PBEsol run on MgNbSb (P4/nmm) finished: resistivity times mean free path, ρλ (along c) = 26.59 10⁻¹⁶ Ω m²
r2SCAN run on Cu₂SbTe (P6̄m2) finished: resistivity times mean free path, ρλ (along c) = 7.823 10⁻¹⁶ Ω m²
r2SCAN run on LaAu₂ZnGa (I4̄m2), on the lattice of SrAu2ZnGa finished: resistivity times mean free path, ρλ (along c) = 19.85 10⁻¹⁶ Ω m²
r2SCAN run on LaAl₂C₂ (P3̄m1) finished: resistivity times mean free path, ρλ (along c) = 159.5 10⁻¹⁶ Ω m²